Calculations on Zn<sub>3</sub>ScGaO<sub>6</sub> (No. 160) with r2SCAN meta-GGA yield a largest longitudinal e of 0.36 C/m², a largest longitudinal d of 2.1 pC/N, a largest shear d of 3.2 pC/N, a size of hydrostatic d of 0.3 pC/N, a largest longitudinal g of 19.1 mV m/N and a largest thickness coupling k2 of 0.4 %.
With r2SCAN meta-GGA, we obtain for SrAsO<sub>3</sub> (No. 1) a largest longitudinal e of 0.42 C/m², a largest longitudinal d of 15.3 pC/N, a largest shear d of 25.8 pC/N, a size of hydrostatic d of 2.9 pC/N, a largest longitudinal g of 205 mV m/N and a largest thickness coupling k2 of 3.7 %.